First-principles data

Calculations on the etch step (*Ge)2(*GeH)Ge(OH) + HF(g) + HF(g) → (*Ge)2(*GeH)GeF + HF(g) + H2O(g) (HF replacing OH, with a second HF as the proton's relay) on Ge(100)-(2×1), with one OH and one H on each dimer, and every OH on the same side of the row (at the Ge that starts bonded to O at 1.80, Ge at 2.44, Ge at 2.45 and Ge at 2.52 Å, whose 1.80 Å bond breaks, 1.28 nm² cell) with r2SCAN+rVV10 yield a transition-state shift in the cell's outward dipole moment, referenced to the surface before the step of -0.18 e Å, a charge q on the reacting Ge at the TS geometry by Hirshfeld partitioning of 0.23 e, a charge q on the reacting O at the TS geometry by Hirshfeld partitioning of -0.23 e and an outward surface dipole change per cell from before to after the step, with any gas-phase product removed of -0.18 e Å.

With r2SCAN+rVV10, we obtain for the reaction NH2* + H2O2 → OOH* + NH3 (surface group's replacement) on β-Si₃N₄(0001) surface with 6.0 NH₂/nm² and 6.0 NH/nm² (slab area 1.50 nm² per cell) an outward dipole moment change Δμ per cell after the reaction step, relative to the surface before it, excluding any gas-phase product of -0.02 e Å.

Calculations on the etch step HF(g) → F (on 1 Zr) + H (on 1 O) (HF splitting its H-F bond, starting over Zr and O) on hydroxylated monoclinic ZrO2(-111), with 2.3 terminal OH, 2.3 bridging OH and 2.3 H2O per nm² (1.33 nm² cell) with r2SCAN+rVV10 yield a μ⊥(products adsorbed) − μ⊥(initial surface) per cell, positive toward the vacuum of -0.13 e Å.

Calculations on the reaction Si-H* + Al(OMe)3 → Si-Al(OMe)2* + MeOH (ligand exchange on a hydrogen-ended surface) on 2×1-reconstructed Si(100) surface with each dimer atom capped by a single hydrogen atom (slab area 1.18 nm² per cell) with r2SCAN+rVV10 yield a Δμz per cell at the TS relative to the surface before reaction (z along the outward normal) of 0.19 e Å, a Hirshfeld charge at the TS geometry of the Si atom taking part in the reaction of -0.01 e, a Hirshfeld charge at the TS geometry of the H atom taking part in the reaction of 0.03 e, a Hirshfeld charge at the TS geometry of the Al atom taking part in the reaction of 0.50 e, a Hirshfeld charge at the TS geometry of the O atom taking part in the reaction of -0.19 e and an outward dipole moment change Δμ per cell after the reaction step, relative to the surface before it, excluding any gas-phase product of 0.09 e Å.

Calculations on the etch step *AsH + HF(g) → F (on 1 Ga) + *AsH-H (HF splitting its H-F bond; once the site has reacted with 1 HF) on bare In0.5Ga0.5As(110) (1.46 nm² cell) with r2SCAN+rVV10 (remark: the alloy is an ordered stand-in) yield a μ⊥(products adsorbed) − μ⊥(initial surface) per cell, positive toward the vacuum of -0.05 e Å.

With r2SCAN+rVV10, we obtain for the etch step *GaCl2 + Cl2(g) → *GaCl2-Cl + Cl (on 1 N), where Cl is shared with Ga (Cl2 splitting its Cl-Cl bond; once the site has reacted with 2 Cl2) on clean (101̄0) facet of GaN (supercell cross-section 0.99 nm²) (remark: the reference surface relaxed to a lower form; the saddle covers only a later part of the step; the site starts with other ligands than the equation's) a transition-state shift in the cell's outward dipole moment, referenced to the surface before the step of -0.11 e Å.

With r2SCAN+rVV10, we obtain for the reaction H2(g) + CH3* → H* + CH4(g) (exchange with a surface group; the molecule's H atom bonds to the surface group's C atom, and the rest of the molecule stays on the surface) at a surface Ga atom on otherwise uncovered GaP(110) (H on an adjacent P atom, 1.25 nm² surface cell) a Δμz per cell at the TS relative to the surface before reaction (z along the outward normal) of 0.16 e Å and an outward dipole moment change Δμ per cell after the reaction step, relative to the surface before it, excluding any gas-phase product of -0.07 e Å.

Calculations on the reaction O-Zr(NEtMe)3* + H → O-Zr(NEtMe)2(NMeCHMe)* + H2 (hydrogen abstraction by a radical; following O-H* + Zr(NEtMe)4 → O-Zr(NEtMe)3* + HNEtMe; the grafted Zr is bonded to one O and one OH of the surface) on hydroxylated α-cristobalite SiO₂(101) (single silanols, 4.9 OH/nm²) (slab area 1.63 nm² per cell) with r2SCAN+rVV10 yield an outward dipole moment change Δμ per cell after the reaction step, relative to the surface before it, excluding any gas-phase product of 0.07 e Å.

With r2SCAN+rVV10, we obtain for a neutral Y atom on Al's site in H-covered AlN(000-1) (H on three top atoms in four, 1.00 nm² cell) a change in the cell's outward dipole (with Y in the second atomic layer, from the slab with Y in the sixth atomic layer) of 0.00 e Å.

Calculations on the etch step CCl4(g) → CCl3 (near the surface, with no covalent bond to it) + Cl (on 1 Al), with the surface's Al-O formed, where the CCl3 is held as a cation (CCl4 breaking its C-Cl bond) on clean a-Al₂O₃ surface (supercell cross-section 1.11 nm²) with r2SCAN+rVV10 (remark: one patch of a glass that a learned potential made) yield a μ⊥(products adsorbed) − μ⊥(initial surface) per cell, positive toward the vacuum of 0.74 e Å.

Calculations on the etch step XeF2(g) → F (held as an anion, near the surface but with no covalent bond to it) + F (on 3 Mo) + Xe (near the surface, with no covalent bond to it) (XeF2 breaking its Xe-F bond) on defective monolayer MoS₂ (one top-layer V_S per 16 top S sites) (supercell cross-section 1.40 nm²) with r2SCAN+rVV10 yield a μ⊥(products adsorbed) − μ⊥(initial surface) per cell, positive toward the vacuum of -1.03 e Å.

With r2SCAN+rVV10, we obtain for the reaction AsH3(g) + Cl* → AsH2* + HCl(g) (exchange with a surface group; the molecule's H atom bonds to the surface group's Cl atom, and the rest of the molecule stays on the surface) at a surface Al atom on otherwise uncovered AlAs(110) (H on an adjacent As atom, 1.36 nm² surface cell) (remark: the saddle may be that of another motion) a Δμz per cell at the TS relative to the surface before reaction (z along the outward normal) of 0.33 e Å.

With r2SCAN+rVV10, we obtain for the etch step *AlCl2 + HCl(g) → *AlCl2-Cl + H (on 1 N), where Cl is shared with Al (HCl splitting its H-Cl bond; once the site has reacted with 2 HCl) on clean (101̄0) facet of AlN (supercell cross-section 0.93 nm²) (remark: the molecule first splits at other atoms; the reference surface relaxed to a lower form; the saddle covers only a later part of the step; the site starts with other ligands than the equation's) a transition-state shift in the cell's outward dipole moment, referenced to the surface before the step of 0.02 e Å.

Calculations on a neutral In atom on Si's site in H-covered Si(001)-2×1 (2.36 nm² cell) with r2SCAN+rVV10 yield a change in the cell's outward dipole (with In in the top atomic layer, from the slab with In in the ninth atomic layer) of -0.26 e Å, a change in the cell's outward dipole (with In in the second atomic layer, from the slab with In in the ninth atomic layer) of -0.20 e Å, a change in the cell's outward dipole (with In in the third atomic layer (between the dimer rows), from the slab with In in the ninth atomic layer) of -0.19 e Å, a change in the cell's outward dipole (with In in the third atomic layer (under a dimer row), from the slab with In in the ninth atomic layer) of -0.24 e Å, a change in the cell's outward dipole (with In in the fourth atomic layer (between the dimer rows), from the slab with In in the ninth atomic layer) of -0.07 e Å and a change in the cell's outward dipole (with In in the fourth atomic layer (under a dimer row), from the slab with In in the ninth atomic layer) of -0.16 e Å.

With r2SCAN+rVV10, we obtain for the reaction H2S(g) → SH* + H* (dissociative adsorption; SH goes to the In atom and H to the P atom) at two top atoms that face each other across a trough (bare In and bare P) on clean InP(110) (1.47 nm² cell) a Δμz per cell at the TS relative to the surface before reaction (z along the outward normal) of -0.05 e Å and a product-state change in the outward cell dipole, referenced to the surface before the step of -0.23 e Å.

With r2SCAN+rVV10, we obtain for the etch step (*Si)GeCl3 + *Ge-Cl → *Si + *Ge + GeCl4(g) (GeCl4 leaving, with a neighbour's Cl; once the site has reacted with 2 Cl2) on Cl/Si₀.₅Ge₀.₅(100)-(2×1) at a coverage of one Cl on each dimer atom (at the Ge that starts bonded to Cl at 2.18, Cl at 2.18, Cl at 2.19, Cl at 2.78 and Si at 2.53 Å, whose 2.53 Å bond breaks, 1.22 nm² cell) (remark: includes the strain of a crowded layer; one random arrangement of the alloy; the saddle covers only a later part of the step) a transition-state shift in the cell's outward dipole moment, referenced to the surface before the step of 0.01 e Å, a charge q on the reacting Si at the TS geometry by Hirshfeld partitioning of 0.01 e and a charge q on the reacting Cl at the TS geometry by Hirshfeld partitioning of -0.09 e.